When the (0 1 0) surface of Ga3Al2NP4 (Cm, monoclinic) (d_slab = 5.6 Å) is calculated with DFT-HSE06, the calculated min. direct gap is 1.561 eV.
We ran HSEsol on CdAs2 (P21/c) and found that its calculated min. direct gap is 0.569 eV.
We ran HISS on the (001) surface of Cu2HfSSe2 (C2/m) (6.6 Å film) and found that its calculated min. direct gap is 1.725 eV.
We ran GW (G0W0 from r2SCAN) on the (11-20) surface of GaBN2 (P3m1, trigonal) (d_slab = 7.2 Å) and found that its calculated min. direct gap is 4.048 eV.
We ran DFT-PBEsol on the (100) surface of InGa3AlP5 (Imm2) (3.9 Å film) and found that its calculated min. direct gap is 1.638 eV.
When the (0 1 0) surface of GeSiO4 (Cmmm, orthorhombic) (d_slab = 9.2 Å) is calculated with evGW0@r2SCAN, the calculated min. direct gap is 5.904 eV.
We ran DFT-HSE06 on the (1 0 0) surface of Sr2Sb2Te (I4/mmm, tetragonal) (d_slab = 4.3 Å) and found that its calculated min. direct gap is 1.065 eV.
We ran DFT-HSE06 on the (0 0 1) surface of Ca2BiF (P2_1/c, monoclinic) (d_slab = 10.3 Å) and found that its calculated min. direct gap is 2.138 eV.